DFT results

Crystal  Space group  Theory  Remark  E_mix (ref. Ge₄Sn₂SeTe₅ and Ge₄Sn₂STe₅, both P3m1) [meV per atom]
Ge₈Sn₄SeSTe₁₀  Cm  MACE-MPA-0 (machine-learned potential)  doubtful  -0.662